Computed values

Formula & Space group & Theory & E$_f$ [eV per atom] \\
\hline
monoclinic rhenium cobalt silicide ReCoSi$_2$ & P2$_1$, No. 4 & PET-OMat-S (machine-learned potential) & -0.4 \\